Computed values

[HSE06+D3] CsAgTe (P4/nmm): computed min. direct gap = 1.87 eV, computed electronic band gap Eg with SOC included = 1.50 eV, D_calc = 6.25 g/cm^3, signed distance to the hull of all other phases (positive above) = 8 meV per atom
[r2SCAN meta-GGA] Ta₃N₂ (tantalum nitride) (P6₃/mmc, #194), spin-unpolarized: V/N = 12 Å³ per atom
[r2SCAN meta-GGA] Ti₂NbAu₂B₄ (titanium niobium gold boride) (P2₁/m, #11): D_calc = 9.82 g/cm^3, signed distance to the hull of all other phases (positive above) = 75 meV per atom, atomization energy per atom = 6.00 eV atom⁻¹, DOS at EF = 0.39 per eV per atom
[r2SCAN meta-GGA] GdTi4C2O4 (P2/c) (remark: the magnetic order is undecided): net magnetization = 0.0 Bohr magnetons per atom
[r2SCAN+rVV10] YRhO₃ (yttrium rhodium oxide) (Cmcm, #63): D_calc = 7.19 g/cm^3, atomization energy per atom = 6.20 eV atom⁻¹
[r2SCAN meta-GGA] Rb₂WO₄ (rubidium tungsten oxide) (I4/mmm, #139): net magnetization = 0.0 Bohr magnetons per atom
[r2SCAN meta-GGA] CsHf6Zr3N12 (P-31m): modulus of rigidity = 29 GPa, Young's modulus = 77 GPa
[r2SCAN meta-GGA] TcCdY₆Si₈O₂₈(011̄) slab (P1, #1) (remark: may be polar): surface formation energy = 1.2 J/m2